{"formula": "La2CoNi3Sb4", "sg": "P-4m2", "xc": "r2SCAN", "resistivity times mean free path along worst axis [×10⁻¹⁶ Ω m²]": 59.4}
{"formula": "V12CoSi3", "sg": "Pmmm", "xc": "r2SCAN", "remark": "metallic, and in good metals electrons carry most of the heat", "bulk over shear modulus": 1.99, "longitudinal sound speed [km/s]": 7.56, "transverse sound speed [km/s]": 4.15, "mean sound speed [km/s]": 4.62, "Debye temperature [K]": 591, "minimum lattice thermal conductivity [W/(m K)]": 1.6}
{"formula": "C16H12I2", "sg": "R-3m", "xc": "r²SCAN+rVV10", "bulk over shear modulus": 1.43, "longitudinal sound speed [km/s]": 3.19, "transverse sound speed [km/s]": 1.92, "mean sound speed [km/s]": 2.12, "Debye temperature [K]": 283, "minimum lattice thermal conductivity [W/(m K)]": 0.78}
{"formula": "NaLiY2Cl8", "sg": "Cmmm", "xc": "r²SCAN+rVV10", "formation energy [eV per atom]": -2.49}
{"formula": "CsTaMoO6", "sg": "Imma", "xc": "r²SCAN shifted to the HSE06 gap", "refractive index at long wavelengths": 2.27, "electronic permittivity": 5.14, "refractive index at 589 nm": 2.40, "birefringence at long wavelengths": 0.039, "birefringence at 589 nm": 0.060, "Abbe number": 12}
{"formula": "RbCuZnSe2", "sg": "Cmme", "xc": "r²SCAN+rVV10", "field gradient Vzz (Rb) [×10²¹ V/m²]": 0.67, "field gradient's asymmetry (Rb)": 0.82, "quadrupole coupling size (Rb) [MHz]": 2.17, "highest NQR line (Rb) [MHz]": 1.20, "field gradient Vzz (Cu) [×10²¹ V/m²]": -9.86, "field gradient's asymmetry (Cu)": 0.35}
{"formula": "SrIrGa", "sg": "P-6m2", "xc": "r2SCAN", "field gradient Vzz (Sr) [×10²¹ V/m²]": -6.34, "field gradient's asymmetry (Sr)": 0.00, "quadrupole coupling size (Sr) [MHz]": 46.8, "highest NQR line (Sr) [MHz]": 7.80, "field gradient Vzz (Ga) [×10²¹ V/m²]": 12.6, "field gradient's asymmetry (Ga)": 0.00}
{"formula": "Y6PdAg5", "sg": "Cmmm", "xc": "r2SCAN", "reflectance (450 nm) [%]": 33, "reflectance (550 nm) [%]": 41, "reflectance (633 nm) [%]": 48, "reflectance (650 nm) [%]": 52}
{"formula": "SrPtZn", "sg": "P4/nmm", "xc": "r2SCAN", "field gradient Vzz (Sr) [×10²¹ V/m²]": 0.19, "field gradient's asymmetry (Sr)": 0.00, "quadrupole coupling size (Sr) [MHz]": 1.37, "highest NQR line (Sr) [MHz]": 0.228, "field gradient Vzz (Zn) [×10²¹ V/m²]": 0.52, "field gradient's asymmetry (Zn)": 0.00}
{"formula": "Ga2PoSe4", "sg": "I4/m", "xc": "r²SCAN+rVV10", "electron mass (in the ab plane) [m_e]": 0.25, "electron mass (along c) [m_e]": 0.35}
{"formula": "AcZnAl3", "sg": "I4mm", "xc": "r2SCAN", "colour CIELAB (L*)": 82, "colour CIELAB (a*)": 0.00, "colour CIELAB (b*)": -2, "colour CIELAB (C*)": 2}
{"formula": "MnCoGa2", "sg": "P4/mmm", "xc": "r2SCAN", "interband ε2 (0.5 eV)": 32, "interband ε2 (0.75 eV)": 28, "interband ε2 (1 eV)": 20, "interband ε2 (1.25 eV)": 16, "interband ε2 (1.5 eV)": 15, "interband ε2 (2 eV)": 15}